Calculated properties

- CuGaSnS4 in I-4, #82: the study of doping limits (r2SCAN+rVV10, against HSE06's band edges) n-type doping limit (E_CBM − EF) 0.709 eV, EF − EV at the p-type doping limit 0.50 eV
- La3Au3Sb4 in I-43d, #220, (100) slab: r²SCAN specific surface energy 0.97 J m-2
- FeCo4Ga3 in P4/mmm, #123, (001) slab: r²SCAN DFT-r2SCAN adsorption energy of atomic oxygen -1.03 eV, DFT-r2SCAN adsorption energy of atomic nitrogen -1.35 eV, r²SCAN adsorption energy difference ΔE_N* − ΔE_O* -0.323 eV
- Cd24Be7SnSe32 in P-43m, #215: PBEsol E_f -0.57 eV atom⁻¹